Computed values

Compound; Symmetry; Case; Method; Remark; Result
NiCu; P-6m2; (11-20) surface, 7.4 Å film; PBEsol; -; average DOS within approximately ±0.2 eV of the Fermi level 1.263 states/eV per atom
(101)-oriented C11b MoGe₂ surface; -; 12.4 Å thin film; PBE; -; E_vac − EF 4.8 eV
cubic Li₃Ag; Fm-3m, No. 225; -; PBE+D4; -; "average DOS within approximately ±0.2 eV of the Fermi level 0.375 states/eV per atom; mean Fermi speed 7.529 10⁵ m/s"
monoclinic Pb₆TeS₂Se₃; Cm, No. 8; -; WC; doubtful: it includes the strain energy of another functional's geometry; alloy formation enthalpy from the Cm parent compounds Pb₂SSe and Pb₂TeSe 5.055 meV per atom